Simulation summary

amorphous SiO2/largely crystalline HfO2 with a mixed oxide layer of 75% Lu and 25% Ho / r2SCAN with HSE06's opening (remark: a learned potential made the glass; 4f levels left out) / calculated band gap Eg of the slab 4.920 eV
amorphous SiO2/largely crystalline HfO2 with a mixed oxide layer of 75% Dy and 25% Nb / r2SCAN with HSE06's opening (remark: a learned potential made the glass; 4f levels left out) / calculated band gap Eg of the slab 4.589 eV
amorphous SiO2/largely crystalline HfO2 with a mixed oxide layer of 50% Gd and 50% P / r2SCAN with HSE06's opening (remark: a learned potential made the glass; 4f levels left out) / calculated band gap Eg of the slab 4.900 eV
amorphous SiO2/largely crystalline HfO2 with a layer of Ti oxide at 3.6×10¹⁴ cations/cm² / r2SCAN with HSE06's opening (remark: a learned potential made the glass; this method failed its lab check) / calculated band gap Eg of the slab 4.340 eV
amorphous SiO2/largely crystalline HfO2 with a mixed oxide layer of 75% P and 25% Pa / r2SCAN with HSE06's opening (remark: a learned potential made the glass) / calculated band gap Eg of the slab 4.011 eV
amorphous SiO2/largely crystalline HfO2 with a mixed oxide layer of 50% La and 50% U / r2SCAN with HSE06's opening (remark: a learned potential made the glass) / calculated band gap Eg of the slab 2.892 eV
amorphous SiO2/largely crystalline HfO2 with a mixed oxide layer of 50% Eu and 50% Zr / r2SCAN with HSE06's opening (remark: a learned potential made the glass; 4f levels left out) / calculated band gap Eg of the slab 5.097 eV
amorphous SiO2/largely crystalline HfO2 with a mixed oxide layer of 75% Sc and 25% Ag / r2SCAN with HSE06's opening (remark: a learned potential made the glass) / calculated band gap Eg of the slab 4.334 eV